Calculated properties

Formula  Space group  System  Method  Result
YAg3Se3  R-3  carriers: electrons  full matrix elements in PBEsol, on HSE06's bands  electron mobility calculated with full electron–phonon matrix elements 380 cm² V⁻¹ s⁻¹
K₂Ge₂O₃  R3̄m  carriers: both  full matrix elements in PBEsol, on HSE06's bands  electron mobility calculated with full electron–phonon matrix elements 69 cm² V⁻¹ s⁻¹; μh from full matrix elements 140 cm² V⁻¹ s⁻¹